Simulation summary

| Compound | Functional | Remark | Result |
|---|---|---|---|
| RuAs2 (001) [Pnnm]/LiO (0001) [P63/mmc] | r²SCAN+rVV10 with HSE06 band edges | - | VBO (RuAs2 − LiO) 0.569 eV; CBO (RuAs2 − LiO) -2.79 eV |
| Rb2HgO2 (101) [I4/mmm]/Li3P (0001) [P63/mmc] | r²SCAN+rVV10 with HSE06 band edges | - | VBO (Rb2HgO2 − Li3P) -2.36 eV; CBO (Rb2HgO2 − Li3P) -0.253 eV |
| Ag2SeO4 (001) [Fddd]/LiO (0001) [P63/mmc] | r²SCAN+rVV10 with HSE06 band edges | - | VBO (Ag2SeO4 − LiO) -0.742 eV; CBO (Ag2SeO4 − LiO) -3.07 eV |
| NiO (100) [Fm-3m]/BaCu2O2 (001) [I41/amd] | r²SCAN+rVV10 with HSE06 band edges | - | VBO (NiO − BaCu2O2) -0.380 eV; CBO (NiO − BaCu2O2) 1.66 eV |
| Pm-3m Ca3SnO(110) on R-3m KErTe2(10-14) | r²SCAN+rVV10 with HSE06 band edges | 4f levels left out | VBO (Ca3SnO − KErTe2) 2.15 eV; CBO (Ca3SnO − KErTe2) 0.741 eV |
| La2O2Se (0001) [P-3m1]/WS2 (0001) [P63/mmc] | r²SCAN+rVV10 with HSE06 band edges | - | VBO (La2O2Se − WS2) 0.490 eV; CBO (La2O2Se − WS2) 2.25 eV |
| SrY2O4 (001) [Pnma]/SrTiO3 (110) [Pm-3m] | r²SCAN+rVV10 with HSE06 band edges | - | VBO (SrY2O4 − SrTiO3) -0.0981 eV; CBO (SrY2O4 − SrTiO3) 1.87 eV |
| AlP (110) [F-43m]/CaF2 (110) [Fm-3m] | r²SCAN+rVV10 with HSE06 band edges | - | VBO (AlP − CaF2) 5.93 eV; CBO (AlP − CaF2) -1.29 eV |
| Si3Ge (210) [P-4m2] [diamond structure (310)]/KNdS2 (10-14) [R-3m] | r²SCAN+rVV10 with HSE06 band edges | 4f levels left out | VBO (Si3Ge − KNdS2) 1.65 eV; CBO (Si3Ge − KNdS2) -0.602 eV |
| NdPdBi (110) [F-43m]/SnO2 (110) [P42/mnm] | r²SCAN+rVV10 with HSE06 band edges | 4f levels left out | VBO (NdPdBi − SnO2) 3.61 eV; CBO (NdPdBi − SnO2) 0.967 eV |
| MgIn2S4 (100) [Fd-3m]/AgScSe2 (10-14) [P-3m1] | r²SCAN+rVV10 with HSE06 band edges | - | VBO (MgIn2S4 − AgScSe2) -1.84 eV; CBO (MgIn2S4 − AgScSe2) -0.465 eV |
| LaLuO3 (100) [Pnma]/SnO2 (100) [P42/mnm] | r²SCAN+rVV10 with HSE06 band edges | - | VBO (LaLuO3 − SnO2) 0.779 eV; CBO (LaLuO3 − SnO2) 4.48 eV |
| Cs2O (0001) [R-3m]/SnO2 (101) [P42/mnm] | r²SCAN+rVV10 with HSE06 band edges | - | VBO (Cs2O − SnO2) 2.73 eV; CBO (Cs2O − SnO2) 2.14 eV |
| P4/nmm NdSF(001) on Fm-3m CaS(100), fit 2 | r²SCAN+rVV10 with HSE06 band edges | 4f levels left out | VBO (NdSF − CaS) -1.32 eV; CBO (NdSF − CaS) -2.66 eV |
| BP (111)B [F-43m]/BN (0001) [P63/mmc] | r²SCAN+rVV10 with HSE06 band edges | - | VBO (BP − BN) 1.02 eV; CBO (BP − BN) -2.55 eV |
| PbSe (111) [Fm-3m]/BaAl2O4 (0001) [P6322] | r²SCAN+rVV10 with HSE06 band edges | - | VBO (PbSe − BaAl2O4) 2.97 eV; CBO (PbSe − BaAl2O4) -2.35 eV |